Simulation summary

With DFT-r2SCAN, we obtain for SrCaCuGe3 (Fmmm) an E_f of -0.60 eV/atom.
Calculations on Tl2InSbCl6 (R3) with r²SCAN+rVV10 yield an E_f of -1.11 eV/atom.
With DFT-r2SCAN, we obtain for RbSnPO4 (P21/m) an E_f of -2.19 eV/atom.
With DFT-r2SCAN, we obtain for Au12Zn5Al2 (C2/m, No. 12) an E_f of -0.22 eV/atom.
Calculations on VFePd2 (P4/mmm, No. 123) with DFT-r2SCAN yield an E_f of -0.24 eV/atom.
With DFT-r2SCAN, we obtain for MgHfF6 (R-3, No. 148) an E_f of -4.00 eV/atom.
Calculations on Y3Mn2Sn7 (Cmmm, No. 65) with DFT-r2SCAN yield an E_f of -0.35 eV/atom.
Calculations on Cu2FeO2(BO3) (P1) with r²SCAN+U yield an E_f of -1.56 eV/atom.
With DFT-r2SCAN, we obtain for Y2Cu7Al12 (P-3, No. 147) an E_f of -0.32 eV/atom.
Calculations on CaPd5Au7 (Imm2, No. 44) with DFT-r2SCAN yield an E_f of -0.25 eV/atom.
With DFT-r2SCAN, we obtain for BaRh2Ge2 (Fddd) an E_f of -0.77 eV/atom.
With DFT-r2SCAN, we obtain for ZrRhIr (P6_3/mmc, No. 194) an E_f of -0.79 eV/atom.